| crystal | space group | case | method | remark | result |
|---|---|---|---|---|---|
| a free-standing (001) film of 6 cation layers cut from monoclinic (P21/c) Hf0.5Zr0.5O2 | - | Hf and Zr in alternate planes, 2×1 cell, bare, doped with 1 La for Hf and 1 interstitial H per 53 Å² cell, dopants in the middle layers | r2SCAN on r2SCAN+rVV10 geometries | not checked against measurements | energy to dissolve hexagonal La₂O₃ along with H₂O in the host and precipitate monoclinic HfO₂ 0.421 eV per La |
| Si_2O≡Si• defect near the interface of the Al-doped HfO₂/SiO₂/Si(001) stack | - | 0.4 Å into the Si from interface 4, the lower (001) face of Si against SiO2, total charge 0, reaction: Si• + H2 → Si-H + H | HSE06 + transition-state theory with a kT/h prefactor | one path at one site in one model; the released atom ends up bonded, not free; an end point may not be fully relaxed; the path dips below its start; the reactants have a lower arrangement; this method missed its lab check | log10(k_forward [s⁻¹]), ZPE included, at 125 °C 5.0; log10(k_forward [s⁻¹]), ZPE included, at 400 °C 8.4 |
| interstitial hydrogen in amorphous indium hafnium oxide (In:Hf = 5:1) | - | mean over samples | HSE06 (relaxed in HSE06) | a learned potential made the glass; not checked against measurements; the RPA puts such levels lower in energy; some of its traps are shallow in r2SCAN, and may ionise in a larger cell | energy of the conduction band minimum relative to the (+1/-1) transition level, between each charge state's most favourable site -0.57 eV |
| substitutional As on the Ga site in freestanding GaSe monolayer | - | - | r2SCAN+rVV10 | not checked against measurements | q = 0 formation energy w.r.t. solid As and solid Ga 2.46 eV |
| Al vacancy close to the Al₀.₂₅Ga₀.₇₅N(0001)/Al₂O₃ interface | - | 0.8 Å into the Al0.25Ga0.75N from interface 1, the Ga face, (0001), of Al0.25Ga0.75N against Al2O3, at a site bonded to 3 N + 1 O, Fermi level at the VBM of Al0.25Ga0.75N, against fcc Al | DFT-HSE06 | one site in one model; a hybrid's energy for a metal is a doubtful reference; not checked against measurements | ΔHf (q = -1) 10.67 eV; ΔHf (q = -2) 12.53 eV; ΔHf (q = -3) 14.91 eV |
| substitutional F at the O site in a-InGaZnO with In:Ga:Zn = 1:3:2 | - | mean over sites | DFT-HSE06 | a learned potential made the glass; not checked against measurements; some of its traps are shallow in r2SCAN, and may ionise in a larger cell | (−1/+1) transition level below the conduction band -0.36 eV |
| gas-phase addition reaction of WOCl₄ with H₂S giving W(OH)(SH)Cl₄ | - | - | transition-state theory with Eckart tunneling on ωB97M-V//ωB97X-D3(BJ) | not checked against measurements; may be far slower at low pressure | log10 P_rxn (per collision, T = 100 °C, high-pressure limit) -20.4; log10 P_rxn (per collision, T = 200 °C, high-pressure limit) -17.1; log10 P_rxn (per collision, T = 300 °C, high-pressure limit) -14.9; log10 P_rxn (per collision, T = 400 °C, high-pressure limit) -13.2 |
| zircon (ZrSiO₄) | - | La_Zr defect, charge -1, atom: Si with 4 O at 1.61 to 1.63 Å, 3.1 Å from the defect | DFT-r2SCAN | - | QTAIM atomic charge of Si in the ground state 3.19 e; shift in the QTAIM atomic charge of Si from its value in the defect-free crystal 0.00 e |
| interstitially incorporated Ag in H-containing amorphous SiOCN (11% H) | - | charge +1, mean over cells | RPA on r2SCAN's orbitals | not checked against measurements; the glass is a bond-switching model; from 1 of 3 cells | change from r2SCAN in the barrier to migrate 10 Å from the lowest site 0.08 eV |
| fluorinated (1̄11) surface of monoclinic ZrO₂ with 18.0 F atoms per nm² | - | ligand transfer F* + BCl3 → Cl* + BFCl2, which hands Cl to a top Zr atom (originally bonded to 5 F and 3 O; already with 1 Cl in place of as many F), 1.33 nm² cell | transition-state theory on ωB97M-V//r2SCAN+rVV10 | r2SCAN+rVV10 missed its lab check on barriers; a lower path may exist; a surface atom is also pulled from its site; the starting surface has a lower form; the surface is metastable, as it has a lower form | log10(rate/s⁻¹) per free site, from the gas at 1 Torr and 150 °C -6.5; log10(rate/s⁻¹) per free site, from the gas at 1 Torr and 250 °C -5.1; log10(rate/s⁻¹) per free site, from the gas at 1 Torr and 350 °C -4.1; log10 of the unimolecular rate constant in s⁻¹ at 150 °C, adsorbed state to transition state -0.7; log10 of the unimolecular rate constant in s⁻¹ at 250 °C, adsorbed state to transition state 1.5; log10 of the unimolecular rate constant in s⁻¹ at 350 °C, adsorbed state to transition state 3.1 |
| zinc-blende GaAs | F-43m | Se on As's site next to a vacancy of As, net spin 0 μB at charge 0 and 1 μB at charge -1 | HISS + one-dimensional multiphonon theory with HSE06 coupling | one charge is never the lowest (negative U); the same atoms are lower as another defect; it has rearranged away from the named sites; one vibration describes it poorly; depends on where the coupling is taken; such values missed their lab check badly, and real capture can be far faster | direct multiphonon-emission cross section for conduction-band electron capture at room temperature, q = 0 4.9e-20 cm² |
| NbP | No. 109 | unsupported nanowire of diameter 1.21 nm with its axis along [100], made, 24 atoms per repeat, as Nb12P12 | DFT-r2SCAN | magnetic here, unlike the bulk, perhaps spuriously; functionals differ widely on its moments; another spin state competes | max. site magnetic moment 1.15 Bohr magnetons; minimum atomic magnetic moment m_min (negative when opposite to the largest moment) -0.80 Bohr magnetons; net magnetic moment per 24-atom cell (sum of atomic moments) 0.07 Bohr magnetons |